Ag4Zn5 (I4/mmm), In substituting for Zn (next to 4 Ag and 8 Zn), 1 in 15 / HSE06 / electronic density of states near the Fermi level (within about 0.4 eV) 0.209 states/eV per atom
Hf6In2N (Fm-3m), neutral V_In center, 36 atoms/cell / r2SCAN+D3(BJ) / electronic density of states near the Fermi level (within about 0.4 eV) 0.818 states/eV per atom
BaPd2Al3 (P6/mmm) / LDA / electronic density of states near the Fermi level (within about 0.4 eV) 0.624 states/eV per atom
NbRu2Fe (P4/mmm), neutral V_Nb center, 32 atoms/cell / r2SCAN+rVV10 / electronic density of states near the Fermi level (within about 0.4 eV) 0.471 states/eV per atom / spin polarisation of the electronic states near the Fermi level 10.79 % / cell spin magnetic moment 35.82 μB / maximum local spin moment 3.450 μB
Pd3Pb (R-3m) / LDA / electronic density of states near the Fermi level (within about 0.4 eV) 0.435 states/eV per atom
Zr5Cu3 (P4/mmm), neutral V_Zr center (site 3 of 3), 32 atoms/cell / PBEsol / electronic density of states near the Fermi level (within about 0.4 eV) 0.973 states/eV per atom
Y3MoC3 (Cmcm), neutral Mo vacancy, 28-atom cell / PBEsol / electronic density of states near the Fermi level (within about 0.4 eV) 0.401 states/eV per atom
Cr2Pd2Ag3Au (Fmmm) / LDA / electronic density of states near the Fermi level (within about 0.4 eV) 0.649 states/eV per atom / spin polarisation of the electronic states near the Fermi level 74.52 % / maximum local spin moment 3.629 μB